According to HSE06, orthorhombic MnPtTe2 (space group Pmma) has a magnetization M of 1.0 Bohr magnetons per atom.